Computed values

Calculations on CuIrMo$_2$ (Pmm2) with PBE yield a N(E$_F$) of 0.695 states/eV per atom and a mean Fermi velocity ⟨v$_F$⟩ of 3.978 10⁵ m/s.